Formula & Symmetry & Case & Theory & Remark & Result & experiment \\
\hline
Au4In3Sn & Pmm2 & +1.5% biaxial strain in the (010) plane & PBE & doubtful: the k-mesh, or the interpolation on it, may be too coarse & electronic density of states near the Fermi level (within about 0.2 eV) 0.317 states/eV per atom & - \\
tetragonal Mn6ZnGaC2 & P4/mmm & - & WC & - & electronic density of states near the Fermi level (within about 0.2 eV) 0.834 states/eV per atom; near-E_F spin polarization -42.28 %; maximum site-projected spin moment 2.084 μB & - \\
hexagonal manganese(II) telluride & P63/mmc & at 2 GPa & r²SCAN & doubtful & electronic density of states near the Fermi level (within about 0.2 eV) 0.088 states/eV per atom & - \\
tetragonal Fe5Co4Pd & P4/mmm & - & LDA & - & electronic density of states near the Fermi level (within about 0.2 eV) 0.855 states/eV per atom; near-E_F spin polarization -60.14 %; maximum site-projected spin moment 2.728 μB & - \\
rhombohedral tin & R-3 & - & PBE & - & electronic density of states near the Fermi level (within about 0.2 eV) 0.228 states/eV per atom & - \\
beta-cobalt aluminide & - & at 3 GPa & r²SCAN & - & electronic density of states near the Fermi level (within about 0.2 eV) 0.335 states/eV per atom; mean Fermi speed 3.038 10⁵ m/s; melting temperature T_m 2500 K & CoAl (Pm-3m) at ambient pressure: melting point = 1628 °C, or 1901 K (congruent) \\
NbAl & I41/amd & - & r²SCAN & - & electronic density of states near the Fermi level (within about 0.2 eV) 0.529 states/eV per atom; mean Fermi speed 4.703 10⁵ m/s & - \\
cubic KNaVF6 & F-43m & - & rSCAN & doubtful: the run may have ended in a false, metastable or unconverged electronic or spin state & electronic density of states near the Fermi level (within about 0.2 eV) 0.824 states/eV per atom; near-E_F spin polarization 100 %; maximum site-projected spin moment 0.992 μB & - \\